1. Ba2TeS in P4/mmm: PET-OMAD-S+D3(BJ) (machine-learned potential) ΔE_mix vs. Fm-3m BaTe and Fm-3m BaS 88.73 meV/atom